Calculated properties

PBE0-D3(BJ)//ωB97X-D3(BJ) predicts that the gas-phase dissociation ScCl2(OMe) → ScCl2 + OCH3 (remark: not checked against measurements) has a bond dissociation energy at 0 K of 4.97 eV. r2SCAN-D4/SMD//B3LYP-D4 predicts that the aqueous cleavage of the Ge-H bond of GeH(SiH3)(OH)-H (a cluster model of SiGe) by F⁻ (3 further explicit waters, etchant at 1 mol/L, an alternative to the lowest path found, associative path) (remark: this method missed its lab check; rough, as a constrained structure stands in for a saddle; ωB97M-V's barriers for Ge and SiGe are far above those from measured etch rates) has a Gibbs energy barrier at 25 °C (largest rise from the reactants or any minimum reached first) of 124.1 kJ/mol. HSE06 on r2SCAN geometries gives an O atom (bonded to 3 Ga; 2.96 Å from the defect) at interstitial H (charge -1; as H on metal; nearest metals Ga at 1.6 Å, Ga at 2.2 Å, Ga at 2.5 Å, Ga at 2.6 Å and Ga at 3.2 Å) in amorphous Ga2O3 (a-Ga2O3) (remark: such values missed their lab check; a learned potential made the glass; usually not the lowest form at this charge; includes a lasting rearrangement of the glass) a quadrupole coupling C_Q of ¹⁷O of -5.16 MHz. DFT-r2SCAN predicts that a Ga atom (neighbours O at 1.85, 1.86, 1.87 and 1.91 Å; nearest metal Zn at 2.83 Å; 4.55 Å from the defect) at an O vacancy (charge +1; the missing O was bonded to 1 In, 1 Ga and 2 Zn; nearest metals Zn at 1.8 Å, Zn at 1.9 Å, Ga at 2.3 Å, In at 2.5 Å and Zn at 2.8 Å) in a-InGaZnO (In:Ga:Zn = 1:3:6) (remark: a learned potential made the glass; this form is never the stable one in HSE06) has a net s spin on the atom (in its PAW sphere) of 0.002 electrons, a net p spin on the atom (in its PAW sphere) of 0.002 electrons and a net d spin on the atom (in its PAW sphere) of 0.000 electrons. HSE06 on r2SCAN geometries predicts that an H atom (neighbours Zn at 1.60 Å (which has 3 O), Zn at 2.04 Å (5 O); nearest O at 2.55 and 2.73 Å) at interstitial H (charge -1; as H on metal; nearest metals Zn at 1.6 Å, Zn at 2.0 Å, Zn at 2.6 Å, Ga at 3.1 Å and Ga at 3.2 Å) in low-density amorphous InGaZnO4 (5.53 g/cm³) (remark: such values missed their lab check, which had only other elements; a learned potential made the glass; usually not the lowest form at this charge) has a quadrupole coupling C_Q of ²H of 0.055 MHz and a field-gradient asymmetry η of 0.31. DFT-PBEsol predicts that Pd on Rh's site at the 1/2⟨110⟩ 60° dislocation in Rh in Fm-3m (Burgers vector 1/2⟨110⟩, line along ⟨110⟩, glide plane (111), one defect per 8.0 Å of line) (remark: the same calculation in r2SCAN missed its lab check in other metals) has a binding energy to the dislocation (positive if they attract) of 0.22 eV. r2SCAN on HSE06 geometries gives C(O) in polar orthorhombic HfO2 in Pca2_1 (charge +3, spin 1/2, on the O site with 4 Hf at a mean 2.18 Å, about C1 symmetry, nucleus: Hf with 6 O at 2.02 to 2.32 Å and 1 C at 2.25 Å, 2.25 Å from the atom with the most spin) (remark: the electron may be partly the host's own; the isotropic part lacks core polarization) an isotropic ¹⁷⁷Hf hyperfine coupling a of 49.2 MHz and an axial ¹⁷⁷Hf hyperfine coupling b (A∥ = a + 2b) of 10.5 MHz. r2SCAN + Landauer transport predicts that the asymmetric 27.8° grain boundary (2 -8 7)/(-10 4 1) (Σ13) in fcc Cu (remark: this method missed its lab check) has a specific resistance of 0.175 fΩ m², a mean electron reflection probability (incident from the (2 -8 7) grain) of 17.5 %, a mean electron reflection probability (incident from the (-10 4 1) grain) of 16.2 % and a Landauer conductance per area of 0.9609 ×10¹⁵ S/m². rev-vdW-DF2 predicts that atomic Cl adsorbed on Al-terminated θ-CuAl2(001) precovered with 21.9 Cu per nm² (surface cell area 1.46 nm²) (remark: this method missed its lab check on clean surfaces; the surface itself rearranges; the layer rearranges into a lower form than its reference; the layer has a lower arrangement that the search missed; the layer is metastable) has an adsorption energy (negative if bound) of -3.87 eV and a change in adsorption energy from the clean surface (positive if weaker) of 0.03 eV. DFT-HSE06 gives O vacancy close to the Si(001)/Si4O5N2 interface (0.3 Å into the amorphous Si4O5N2 from interface 1, total charge 0, reaction: Si-Si + HF → Si-F + H-Si) (remark: one path at one site in one model; the reactants have a lower arrangement; not checked against measurements) an energy of the initial state relative to the neutral site alone and HF in the gas of 0.92 eV. CCSD(T)//ωB97X-D3(BJ) predicts that the reaction MnOBr(g) + e⁻ → MnO⁺(g) + Br⁻(g) + e⁻ (remark: not checked against measurements) has a thermochemical threshold energy at 0 K of 8.51 eV. ωB97M-V//ωB97X-D3(BJ) predicts that the gas-phase dissociative electron attachment e⁻ + CF3CF=CHF → CF3CCHF + F⁻ (parent molecule: (Z)-1,2,3,3,3-pentafluoropropene) (remark: not checked against measurements) has a thermochemical threshold energy at 0 K of 1.93 eV. B3LYP-D4/C-PCM gives the first intermediate of Si-N bond cleavage by H2F3⁻ in the silicon nitride cluster model Si(NH2)2(OH)-NHSiH3 in aqueous solution (3 further explicit waters, etchant at 1 mol/L, associative path; at this point: adduct) a Si-N distance (bond to the leaving group) of 1.737 Å, a Si-F distance (new bond) of 1.727 Å and an angle between the new bond and the bond to the leaving group of 91 degrees. r2SCAN with semicore states gives a Ga atom (bonded to 5 O at 1.87 to 2.06 Å) in a-InGaO (In:Ga = 1:1) (pristine structure from quench run 1) (remark: such values missed their lab check; a learned potential made the glass) a quadrupole coupling C_Q of ⁷¹Ga of 14.4 MHz. r2SCAN+rVV10 with HSE06 band edges predicts that Be on W's site in 2H-WS2 in P63/mmc (in the growth that favours it most, with chemical potentials relative to the elements of -2.47 eV for Be and -2.74 eV for W) (remark: an unsure finite-size correction; not checked against measurements) has a formation energy with Fermi level at valence band top (charge -3) of 7.38 eV. ωB97M-V//ωB97X-D3(BJ) gives the gas-phase dissociative electron attachment e⁻ + PhCF3 → C7H5F2⁻ (SMILES F[C](F)c1ccccc1) + F (parent molecule: trifluoromethylbenzene) (remark: not checked against measurements) a thermochemical threshold energy at 0 K of 4.08 eV.